Task: estimate the WC result for the (110) surface of Heusler HfNi2Al [Fm-3m] (6.4 Å film).
Answer: near-Fermi-level density of states (DOS, window half-width ≈ 0.2 eV) 0.534 states/eV per atom

Task: estimate the N12 result for Fe4CoSi (101) [P4/mmm] (10.6 Å film).
Answer: near-Fermi-level density of states (DOS, window half-width ≈ 0.2 eV) 0.767 states/eV per atom, spin polarisation near the Fermi level -43.59 % and largest local magnetic moment (spin contribution) 2.806 μB

Task: estimate the DFT-PBEsol result for the (110) surface of Zr2Pt3Si4 [Cmce] (10.1 Å film).
Answer: near-Fermi-level density of states (DOS, window half-width ≈ 0.2 eV) 0.338 states/eV per atom

Task: estimate the DFT-HSE06 result for Co4PdNi (11-20) [P3m1] (3.8 Å film) (remark: doubtful: the run may have ended in a false, metastable or unconverged electronic or spin state).
Answer: near-Fermi-level density of states (DOS, window half-width ≈ 0.2 eV) 0.159 states/eV per atom, spin polarisation near the Fermi level 9.98 % and largest local magnetic moment (spin contribution) 2.233 μB

Q: What does DFT-r2SCAN give for the (10-10) surface of NiCu5 [P-3m1] (8.7 Å film)?
A: The near-Fermi-level density of states (DOS, window half-width ≈ 0.2 eV) is 0.480 states/eV per atom, the spin polarisation near the Fermi level is -30.73 % and the largest local magnetic moment (spin contribution) is 0.572 μB.

Task: estimate the DFT-PBEsol result for La3RuSn [P21/m].
Answer: near-Fermi-level density of states (DOS, window half-width ≈ 0.2 eV) 0.815 states/eV per atom, GH 16.91 GPa, E_VRH 45.31 GPa, isotropic Poisson ratio (VRH) 0.339, isotropic aggregate VP 3.049 km/s and transverse elastic wave velocity in the polycrystal 1.503 km/s

Q: What does vdW-DF-C09 give for the (110) surface of Fe3CoNi [P4mm] (5.2 Å film)?
A: The near-Fermi-level density of states (DOS, window half-width ≈ 0.2 eV) is 1.115 states/eV per atom, the spin polarisation near the Fermi level is -58.10 % and the largest local magnetic moment (spin contribution) is 2.977 μB.

Q: What does DFT-PBEsol give for Ti6N2O [P-31m]?
A: The near-Fermi-level density of states (DOS, window half-width ≈ 0.2 eV) is 0.921 states/eV per atom, the single-crystal elastic constant C11 is 388.9 GPa, the single-crystal elastic constant C12 is 78.20 GPa, the single-crystal elastic constant C13 is 94.02 GPa, the single-crystal elastic constant C33 is 395.6 GPa and the single-crystal elastic constant C44 is 21.92 GPa.